Computed values

DFT (r2SCAN) predicts that tetragonal Mo2CoPt2CuAl2 (space group #115) (with the lattice vectors of Ti2CoPt2CuAl2) has a mean density of states in a window of roughly ±0.2 eV centred on EF of 0.610 states/eV per atom, a near-EF spin polarization of 61.29 % and a largest single-site spin moment (m_max) of 1.799 μB.
DFT-PBEsol predicts that orthorhombic Li2HgSnS2Te2 (space group #40) has an E_form of -0.51 eV/atom.
DFT (r2SCAN) predicts that CaSnC2O6 (space group R-3) (+1.5% biaxial strain in the (0001) plane) has a cell volume per atom of 13.3 Å3/atom.
DFT (r2SCAN) gives monoclinic Cd3SeTe2 (space group #15) a mean density of states in a window of roughly ±0.4 eV centred on EF of 0.254 states/eV per atom.
DFT (r2SCAN) gives monoclinic FeCo3Ru4Ni6 (space group #6) a magnetic moment of 0.97 μB/atom.
r²SCAN+D3(BJ) gives C6Al2Cl10N2S4 (space group P-1) a lowest optical phonon frequency at Γ (imaginary shown as negative) of 37.54 1/cm.
MACE-MPA-0 (machine-learned potential) gives Ag2Co2TiSe6 (space group P-31m) a cell volume per atom of 20.5 Å3/atom.
DFT-PBEsol predicts that La6Al2NO (space group Fm-3m) (remark: doubtful) has a mean density of states in a window of roughly ±0.2 eV centred on EF of 0.456 states/eV per atom.
DFT (r2SCAN) gives L12 AgCu3 (space group #221) (with the lattice vectors of PdCu3) a bulk modulus B0 of 179 GPa.
TM predicts that PbCd3S4 (space group Pm) (+2.25% biaxial strain in the (001) plane, other dimensions held) (remark: doubtful: it relaxed to a cell whose proportions differ from the given one's by over 8%) has a harmonic average of the effective mass of holes over crystal directions of 0.923 m_e, a strain-induced change in total energy of 8.043 meV atom⁻¹ and a mean in-plane stress (negative in compression) of 2.360 GPa.
DFT-PBEsol gives FrKAlAgCl6 (space group F-43m) (remark: without LO-TO splitting) a top zone-centre optical mode of 320 1/cm.
r²SCAN+D3(BJ) predicts that nevskite (bismuth monoselenide) (uniaxially strained by +0.75% along [1-100]) has a unit-cell edge length a of 4.234 Å, a unit-cell parameter c of 23.32 Å, a crystal density of 7.965 g cm⁻³, an avg. NN distance rNN of 2.921 Å, a shortest Se–X distance (X in the first shell) of 2.857 Å and a maximum first-shell bond length around selenium of 3.098 Å. In experiments on unstrained BiSe (P-3m1), a = 5.99 Å (298 K). In experiments on unstrained BiSe (nevskite, P-3m1), the density is 8.31 g/cm³ (from X-ray cell).